crystal, symmetry, functional, magnetization M [μB/atom]
RhHfO2(BO3), Cc, DFT (r2SCAN), 0.00